Calculated properties

Formula	Symmetry	Case	Theory	Remark	Result	observed
tetragonal ordered CsNaS0.5Te0.5	P4mm	-	PET-OMat-S (machine-learned potential)	-	polycrystalline shear modulus in the Voigt-Reuss-Hill approximation 9.03 GPa; Young's modulus (Voigt–Reuss–Hill average) 22.88 GPa; elastic stiffness constant C11 31.71 GPa; elastic stiffness constant C12 5.44 GPa; elastic stiffness constant C13 12.13 GPa; elastic stiffness constant C33 24.44 GPa	-
RuO2	P42/mnm	-2.25% biaxial strain in the (001) plane	LDA	-	density of states N(E) averaged over approximately EF ± 0.2 eV 0.548 states/eV per atom; strain-induced change in total energy 16.08 meV per atom; average of the two in-plane principal stresses (tension taken as positive) -11.16 GPa	-
Zr4AuGaN2	P-6m2	-	PBEsol	-	density of states N(E) averaged over approximately EF ± 0.2 eV 0.499 states/eV per atom; polycrystalline shear modulus in the Voigt-Reuss-Hill approximation 73.49 GPa; Young's modulus (Voigt–Reuss–Hill average) 191.9 GPa; elastic stiffness constant C11 263.0 GPa; elastic stiffness constant C12 109.2 GPa; elastic stiffness constant C13 114.1 GPa	-
TaRuNiCu	I-4m2	-	PBEsol	-	frequency of the lowest Γ-point optical mode (negative values denote imaginary frequencies) 133.9 cm^-1; phonon-induced electrical resistivity parallel to the basal plane at room temperature 23.86 uOhm cm; ρc (phonon-limited, 300 K) 12.99 uOhm cm; electron-phonon coupling parameter 0.353; electronic mean free path at room temperature 6.198 nm	-
orthorhombic Cd6MgO7	Imm2	-	LDA	-	ΔHf -1.31 eV/atom	-
cubic V3Si (trivanadium silicide)	Pm-3m	-	LDA	-	ΔHf -0.34 eV/atom	V3Si (cubic, Pm-3n): formation enthalpy -154.9 kJ/mol
rock-salt vanadium(IV) carbide	-	+2.25% [110]/[001] shear strain	PET-OMat-S (machine-learned potential)	-	strain-induced change in total energy 2.789 meV per atom; tangential stress 4.493 GPa	-
tetragonal CuLaSb	I41md	-	LDA	doubtful: it includes the strain energy of another functional's geometry	ΔHf -0.77 eV/atom	-